C-type yttrium oxide, V_Y–V_O, charge -2, spin 1/2, on the Y site with 6 O at a mean 2.28 Å, about C1 symmetry, nucleus: Y with 5 O at 2.22 to 2.30 Å, 4.2 Å from the atom with the most spin
functional: HSE
N↑ − N↓ in the atom's Voronoi cell: 0.265 electrons
spin-up minus spin-down s occupation in the atom's PAW sphere: 0.017 electrons
site-projected net spin of p character (PAW sphere): 0.048 electrons
integrated d spin density inside the atomic PAW sphere: 0.054 electrons
f-orbital spin population in the atom's PAW sphere: 0.003 electrons

m-zirconia, N_O–Cl_O, charge +1, spin 1/2, on the O site with 3 Zr at a mean 2.09 Å and the O site with 3 Zr at a mean 2.09 Å, about C1 symmetry, nucleus: Zr with 5 O at 2.04 to 2.24 Å, 1 N at 2.16 Å and 1 Cl at 2.63 Å, 2.16 Å from the atom with the most spin
functional: r²SCAN on HSE06 geometries
remark: this charge is never the stable one
N↑ − N↓ in the atom's Voronoi cell: -0.009 electrons

HfZrO4 (HZO) [Pc, no. 7], Y_Zr, polar orthorhombic phase, Hf and Zr in alternate (001) planes, charge +1, spin 1, about C1 symmetry, nucleus: Y with 8 O at 2.14 to 3.04 Å, part of the defect, 2.38 Å from the atom with the most spin
functional: r²SCAN on HSE06 geometries
remark: a lower, rearranged state exists
N↑ − N↓ in the atom's Voronoi cell: -0.006 electrons

sinoite (disilicon dinitride oxide), O_N–B_Si, charge +1, spin 1/2, about C1 symmetry, nucleus: Si with 1 O at 1.61 Å and 3 N at 1.70 to 1.84 Å, 1.84 Å from the atom with the most spin
functional: PBEsol on HSE06 geometries
N↑ − N↓ in the atom's Voronoi cell: -0.004 electrons

w-aluminum nitride, Pd_Al, charge -1, spin 1, about Cs symmetry, nucleus: Pd with 4 N at 2.13 to 2.16 Å, part of the defect and with the most spin
functional: r²SCAN on HSE06 geometries
N↑ − N↓ in the atom's Voronoi cell: 1.098 electrons

4H-silicon carbide, vanadium dopant on a Si site neighboring a Si-on-C antisite defect, 4H polytype, charge -1, spin 1, on the quasi-cubic site of C and the quasi-cubic site of Si, about C3v symmetry, nucleus: Si with 3 Si at 2.17 to 2.18 Å and 1 V at 2.28 Å, part of the defect, 2.28 Å from the atom with the most spin
functional: HSE
N↑ − N↓ in the atom's Voronoi cell: 0.001 electrons
spin-up minus spin-down s occupation in the atom's PAW sphere: -0.009 electrons
site-projected net spin of p character (PAW sphere): -0.016 electrons
integrated d spin density inside the atomic PAW sphere: 0.012 electrons

tetragonal rutile tin dioxide, V_O–Zn_Sn, charge +1, spin 1/2, about Cs symmetry, nucleus: Sn with 6 O at 2.06 to 2.08 Å, 4.82 Å from the atom with the most spin, mean of 2 alike
functional: HSE
N↑ − N↓ in the atom's Voronoi cell: 0.000 electrons

quartz (silica) [P3221, no. 154], Mg_Si–Ga_Si, charge 0, spin 1/2, about C1 symmetry, nucleus: Si with 4 O at 1.60 to 1.62 Å, 3.58 Å from the atom with the most spin
functional: HSE
N↑ − N↓ in the atom's Voronoi cell: 0.000 electrons